When MgCu₂SnTe₄ (I4̄, No. 82) is calculated with TASK, the directional harmonic mean hole mass ⟨1/mh*⟩⁻¹ is 0.221 mₑ.
When BaScAgS₂Se (Cmcm, No. 63) is calculated with DD-PBE0, the calculated energy gap is 2.00 eV.
We ran PBEsol on Ta₂WCu (Fm3̄m, No. 225) and found that its single-crystal elastic constant C44 is 99.92 GPa, its isotropic Poisson ratio (VRH) is 0.368, its aggregate compressional wave velocity VP is 4.420 km/s, its vt (polycrystal) is 2.023 km/s and its Debye temperature from elastic constants is 270.3 K.
We ran PET-MAD-S 1.6 (machine-learned potential) on WTi2C3 (Cm) and found that its formation energy per atom is -0.37 eV per atom.